Calculated properties

amorphous SiO2 terminated by -OSi(CH₃)₃ at 2.1 nm⁻² and -OH at 2.1 nm⁻², etch step (*O)3Si(OH) + HF(g) + HF(g) → (*O)2SiF(OH) + *OH + HF(g) (HF breaking the Si-O back bond, with a second HF as the proton's relay), at the silicon atom originally bound to oxygen at 1.60, 1.61, 1.62 and 1.65 Å, with the 1.60 Å bond being cleaved, 1.45 nm² slab model / r2SCAN+rVV10 (remark: one patch of a glass that a learned potential made; one site of one small amorphous model) / outward dipole difference per cell, μ_final − μ_initial, between the surfaces after and before the step, with any gaseous product desorbed 0.05 e Å